{"compound": "β-silicon nitride", "system": "Si-on-N antisite defect", "method": "HSE06", "total magnetization for charge state q = +2 [Bohr magnetons]": 1, "total magnetization for charge state q = +1 [Bohr magnetons]": 0, "total magnetization for charge state q = -1 [Bohr magnetons]": 0}
{"compound": "Nb5Se4", "space_group": "I4/m", "system": "Al as a dilute alloying solute", "method": "r²SCAN", "remark": "it replaces Se", "dissolution enthalpy under solute-saturated conditions [eV]": 0.91, "volume difference relative to the pure host [Å³ per solute atom]": -0.2}
{"compound": "SrCd2Sb2", "space_group": "P-3m1", "system": "(0001) surface, ending in Cd over Sb, from the bulk band edges", "method": "HSE06", "ionization potential (IP) [eV]": 4.2}
{"compound": "Ca3Cu2O4Br2 (0 0 1) surface", "space_group": "I4/mmm", "system": "top layer Br, then Ca", "method": "r²SCAN+rVV10", "atom-projected moment m of the Cu atoms closest to the surface [Bohr magnetons]": 0.49}
{"compound": "K4GeSe4", "space_group": "P-43n", "system": "substitutional Al on the Ge site, 6c site (0.25, 0.5, 0)", "method": "r²SCAN+rVV10 with HSE06 band edges", "no. of unpaired electrons for defect charge +1": 0.00, "no. of unpaired electrons for defect charge 0": 1, "no. of unpaired electrons for defect charge -1": 0.00}
{"compound": "BaIrO5", "space_group": "P-1", "system": "neutral O vacancy, 2i site at (0.18, 0.71, 0.15), O-rich conditions", "method": "r²SCAN", "formation enthalpy [eV]": -0.4}
{"compound": "AgMg2AlTe4", "space_group": "I-42m", "system": "substitutional N on the Te site", "method": "r²SCAN+rVV10 with HSE06 band edges", "(0/−) level relative to the valence band maximum [eV]": 0.16, "(0/−) level's depth below the conduction band minimum [eV]": 2.51}
{"compound": "ordered Ge0.125Si0.875 (1 0 0) surface", "space_group": "P-43m", "system": "top layer 2 Si, then 2 Si and 2 Si, from the bulk band edges", "method": "r²SCAN", "ionization potential (IP) [eV]": 4.9}